First-principles data

compound & symmetry & system & method & result \\
\hline
CoNi5 & P2/m & +1% biaxial strain in the (100) plane & PBEsol & DOS within ~0.2 eV of E$_{F}$ 1.395 states/eV per atom; spin polarization near E$_{F}$ -76.46 %; max. atomic spin moment m$_{s}$ 1.702 Bohr magnetons; elastic strain energy 2.628 meV atom⁻¹; half-trace of the in-plane stress tensor (compression negative) 4.144 GPa \\
Hf$_{2}$S$_{4}$SnTe$_{2}$ & #156 & - & r²SCAN+D3(BJ) & DOS within ~0.2 eV of E$_{F}$ 0.183 states/eV per atom \\
GePdSiY & #63 & - & r²SCAN-L & DOS within ~0.2 eV of E$_{F}$ 0.307 states/eV per atom \\
CoPt7 & I4/mmm & -0.8% biaxial strain in the (001) plane & PBEsol & DOS within ~0.2 eV of E$_{F}$ 1.377 states/eV per atom; spin polarization near E$_{F}$ -21.38 %; max. atomic spin moment m$_{s}$ 2.012 Bohr magnetons; elastic strain energy 2.167 meV atom⁻¹; half-trace of the in-plane stress tensor (compression negative) -2.826 GPa \\
Al$_{5}$AuMoTa & #25 & biaxially strained by +1% in the (100) plane & vdW-DF-cx & DOS within ~0.2 eV of E$_{F}$ 0.299 states/eV per atom \\
C$_{4}$HfTaW$_{2}$ & #12 & biaxially strained by +1.6% in the (001) plane & OFR2 & DOS within ~0.2 eV of E$_{F}$ 0.239 states/eV per atom; elastic strain energy 11.51 meV atom⁻¹; half-trace of the in-plane stress tensor (compression negative) 10.79 GPa \\
AlIr$_{2}$V & #225 & at the lattice parameters of Mn$_{2}$VAl & LDA & DOS within ~0.2 eV of E$_{F}$ 1.274 states/eV per atom; mean Fermi velocity ⟨v$_{F}$⟩ 2.184 10⁵ m/s; spin polarization near E$_{F}$ 19.46 %; max. atomic spin moment m$_{s}$ 0.816 Bohr magnetons \\
AuSbSn & #216 & - & LDA & DOS within ~0.2 eV of E$_{F}$ 0.377 states/eV per atom; mean Fermi velocity ⟨v$_{F}$⟩ 6.638 10⁵ m/s \\
C$_{2}$Sc$_{3}$ & #166 & at 10 GPa & r2SCAN & DOS within ~0.2 eV of E$_{F}$ 0.366 states/eV per atom \\
Co$_{2}$Mg$_{3}$Sc$_{2}$ & #12 & -2.4% uniaxial strain parallel to [001] & r2SCAN & DOS within ~0.2 eV of E$_{F}$ 0.574 states/eV per atom; elastic strain energy 1.855 meV atom⁻¹; σ (uniaxial, tension positive) -1.354 GPa \\
HfSSe$_{3}$Ti & #6 & +4.5% [010]/[100] shear strain & rev-vdW-DF2 & DOS within ~0.2 eV of E$_{F}$ 0.183 states/eV per atom; elastic strain energy 1.972 meV atom⁻¹; shearing stress (τ) 0.611 GPa \\
Br$_{3}$Cd$_{3}$Sb & #221 & biaxially strained by -1.2% in the (111) plane & HSE06 & DOS within ~0.2 eV of E$_{F}$ 0.080 states/eV per atom \\
Pd6NiBi & P4/mmm & - & r2SCAN & DOS within ~0.2 eV of E$_{F}$ 1.012 states/eV per atom; spin polarization near E$_{F}$ -49.98 %; max. atomic spin moment m$_{s}$ 1.172 Bohr magnetons \\
C$_{4}$MoSiTi$_{2}$ & #12 & - & rev-vdW-DF2 & DOS within ~0.2 eV of E$_{F}$ 0.312 states/eV per atom \\
CuS & #12 & - & WC & DOS within ~0.2 eV of E$_{F}$ 0.356 states/eV per atom; mean Fermi velocity ⟨v$_{F}$⟩ 4.902 10⁵ m/s \\
Co$_{2}$NiTi & #119 & - & PBEsol & DOS within ~0.2 eV of E$_{F}$ 0.910 states/eV per atom; mean Fermi velocity ⟨v$_{F}$⟩ 2.389 10⁵ m/s; spin polarization near E$_{F}$ -52.48 %; max. atomic spin moment m$_{s}$ 1.150 Bohr magnetons \\